DFT results

According to DFT-HSE06, a neutral Au-on-Sn antisite in Pd9AuSn2 [P4/mmm] (24-atom cell) has a density of states N(E) averaged over approximately EF ± 0.4 eV of 0.536 states/eV per atom.

At the DFT-HSE06 level, Si-site In in orthorhombic HfWSi [Pnma] (1/8 substitution) shows a density of states N(E) averaged over approximately EF ± 0.4 eV of 0.282 states/eV per atom.